Calculated properties

Task: estimate the r²SCAN on r²SCAN+rVV10 geometries result for a surface Al atom (bonded to 4 O; 3.0 Å below the surface's top heavy atom; one of 4 alike) of amorphous Al2O3 with 7.2 OH per nm² (remark: one small patch, and a learned potential made the glass; the surface is metastable, as it has a lower form).
Answer: ground-state Bader charge of Al 2.47 e, Bader charge of Al with the core hole (hole charge included) 2.95 e and difference between the highest and lowest initial-state Al 2p3/2 shifts of like atoms 0.64 eV

Q: What does r2SCAN meta-GGA give for an aluminum–nitrogen divacancy in 2H-aluminium nitride (charge -2, atom: Al with 3 N at 1.90 to 1.91 Å, 1.8 Å from the defect) (remark: the vacancy's electrons may be shared out unevenly)?
A: The ground-state Bader charge of Al is 1.79 e and the shift in the QTAIM atomic charge of Al from its value in the defect-free crystal is -0.61 e.